DFT results

* WNi9Ga2 in P4/mmm: r²SCAN electrons per atom (filled shells, Ga 4p) 2.5, band centre from the Fermi level (filled shells, Ga 4p) -4.39 eV
* Na2SrHgBr6 in R3: r2SCAN+rVV10 energy of formation -1.6 eV per atom
* Pt2As in P63/mmc: r²SCAN resistivity times mean free path along worst axis 16.0 ×10⁻¹⁶ Ω m²
* La3(BO3)S3 in P-1: r²SCAN electrons per atom (filled shells, O 2p) 4.8, band centre from the valence band top (filled shells, O 2p) -3.99 eV, electrons per atom (filled shells, S 3p) 4.7, band centre from the valence band top (filled shells, S 3p) -1.45 eV
* Cs2ZrI5Br in I4mm: r2SCAN+rVV10 mean Bader basin volume (Cs) 40.0 Å³, mean Bader basin volume (Zr) 13.8 Å³, mean Bader basin volume (I) 48.9 Å³, mean Bader basin volume (Br) 41.2 Å³
* La3RuCu in P-1: r²SCAN resistivity times mean free path along worst axis 36.8 ×10⁻¹⁶ Ω m²
* SrMg14VO16 in Pmmm: r2SCAN+U distance to the next valence band of its spin 0.00 eV
* Sc3Mg2Al in P-3m1: r²SCAN volume 22 Å³ per atom
* RhCu14Zn in Amm2: r²SCAN energy of formation 0.0 eV per atom
* Ca3Bi5 in I-4m2: r2SCAN+rVV10 states at Fermi level with spin-orbit coupling 0.36 per eV per atom
* Ca4PbSn in P4/mmm: r2SCAN shifted to the HSE06 gap + SOC calculated onset above band gap 0.28 eV, onset of direct absorption at 10 per μm 1.46 eV, direct absorption at 589 nm 27 per μm, efficiency of an ideal solar cell 0.5 μm thick by direct absorption 18.1 %
* Ni3Ge2 in Pmma: r²SCAN shear modulus 82.9 GPa, Young's modulus 215 GPa, Poisson ratio 0.30, density 8.53 g/cm³, hydrostatic bulk modulus 175 GPa, universal anisotropy index 0.15
* SeO2 in P212121: HSE06 calculated least direct gap 4.81 eV, calculated band gap with spin-orbit coupling 4.75 eV
* Ba5PdAu2O in Cmc21: r²SCAN energy of formation -1.1 eV per atom
* KBeCmF6 in P21/m: r²SCAN electrons per atom (filled shells, K 3p) 6.0, band centre from the valence band top (filled shells, K 3p) -11.40 eV, electrons per atom (filled shells, Cm 6d) 0.9, band centre from the valence band top (filled shells, Cm 6d) -4.14 eV, electrons per atom (filled shells, Cm 5f) 7.1, band centre from the valence band top (filled shells, Cm 5f) -0.19 eV
* LuCd3 in Cmcm: r²SCAN elastic constant (C11) 85.4 GPa, elastic constant (C12) 52.0 GPa, elastic constant (C13) 50.7 GPa, elastic constant (C22) 107 GPa, elastic constant (C23) 35.9 GPa, elastic constant (C33) 130 GPa
* Sc2CrPd9 in P4/mmm: r²SCAN states at the Fermi level 0.78 per eV per atom
* Y6Te5S in C2/m: r2SCAN+rVV10 states at the Fermi level 0.17 per eV per atom
* C12H14Cl4N4O2Pt in P-1: r2SCAN+rVV10 gap slope with pressure 71.2 meV/GPa, calculated gap slope with log volume -1.13 eV, calculated least direct gap slope with log volume -1.40 eV, hydrostatic bulk modulus 15.8 GPa
* HfTaGa in Ima2: r²SCAN resistivity times mean free path along worst axis 34.7 ×10⁻¹⁶ Ω m²
* Ca2GaAl in P4/mmm: r²SCAN energy of formation -0.3 eV per atom
* ZrPdGa5 in P4/mmm: r²SCAN quadrupole coupling size (Pd) 4.16 MHz, highest NQR line (Pd) 1.25 MHz
* Y2Rh2Sn3 in C2/m: r²SCAN colour CIELAB (L*) 75, colour CIELAB (a*) 1, colour CIELAB (b*) 2, colour CIELAB (C*) 2
* RaSrSe2 in R-3m: r2SCAN+rVV10 mean electron mass 0.42 electron masses
* ordered Hf0.5Ti1.5Pd in P4mm: r²SCAN colour CIELAB (L*) 82, colour CIELAB (a*) 3, colour CIELAB (b*) 1, colour CIELAB (C*) 3
* Y2AgGa9 in P4/mmm: r²SCAN volume 19 Å³ per atom
* Sr2AuGe in P4/mmm: r²SCAN interband ε2 (0.5 eV) 20, interband ε2 (0.75 eV) 32, interband ε2 (1 eV) 31, interband ε2 (1.25 eV) 27, interband ε2 (1.5 eV) 22, interband ε2 (2 eV) 9.1
* NaNbSeS in P63mc: r²SCAN mean electron mass 0.63 electron masses
* Ag2CoGaF7 weberite: r2SCAN+U volume 13 Å³ per atom
* Zr2Rh3Ga9 in Cmcm: r²SCAN plasma frequency 1.42 eV, rms Fermi velocity 2.55 ×10⁵ m/s, resistivity times mean free path 76.0 ×10⁻¹⁶ Ω m², lowest plasma frequency 1.19 eV, highest plasma frequency 1.66 eV, resistivity times mean free path along best axis 57.1 ×10⁻¹⁶ Ω m²
* NaAg3HfSe4 in P-43m: r2SCAN+rVV10 shifted to the HSE06 gap refractive index at long wavelengths 2.34, electronic permittivity 5.50, refractive index at 589 nm 2.51, onset of direct absorption at 1 per μm 2.65 eV, calculated onset above band gap 0.51 eV, onset of direct absorption at 10 per μm 3.78 eV
* ordered YMg0.75Zn0.25 in P4/mmm: r²SCAN volume 26 Å³ per atom